DFT results

crystal	symmetry	system	measured	method	bulk modulus B [GPa]
scandium beryllium silicide Sc2BeSi2	P4/mbm	-	-	r2SCAN	104
Gd3MgN	Pm-3m	-	-	r2SCAN	73
strontium osmium silicide SrOsSi	P4/nmm	-	-	r2SCAN	32
TbOsSi2	Cmcm	no spin	-	PBE	132
scandium ruthenium phosphide ScRuP	P-62m	-	-	r2SCAN	186
terbium tantalum boride Tb3Ta2B10	C2/m	spin-unpolarized	-	PBE	216
intermetallic Zr6CuBi2	P-62m	-	-	r2SCAN	110
Ni3O6Te	R3	-	-	r2SCAN	185
Se4TeTl2	C2/m	-	-	r²SCAN+rVV10	29
lithium barium tantalum oxide Li2BaTa2O7	I4/mmm	-	-	r2SCAN	119
BaSF	Cmce	-	-	r2SCAN	52
Li6OS2	Fm-3m	-	-	PBE	36
Na3Co3Ge2O10	Cm	no spin	-	r2SCAN	114
marcasite-type FeP2	Pnnm	-	-	r2SCAN	188
cubic AlAs	-	-	bulk modulus 74 GPa (zincblende)	r2SCAN	76
CdPdF4	P21/c	-	-	r2SCAN	108
rubidium scandium bromide RbScBr3	P63/mmc	-	-	r²SCAN+rVV10	22
Bi2CPbTi2	P63/mmc	-	-	r2SCAN	81
intermetallic MnBe3	Cmmm	-	-	PBE	148
copper palladium fluoride CuPdF6	P-1	-	-	r2SCAN	44
Sr2FeH6	Fm-3m	-	-	r2SCAN	55
titanium aluminum silicide TiAl2Si	I-4m2	-	-	r2SCAN	127
intermetallic LaMgAl	Pnma	spin-unpolarized	-	r2SCAN	48
1:2 ordered perovskite Ba3CaO9Ta2	-	-	-	r2SCAN	136